Calculated properties

Task: estimate the PBEsol result for the CoPt$_{2}$(001) surface (I4$_{1}$/amd) (11.4 Å thin film).
Answer: net magnetic moment 0.88 μB/atom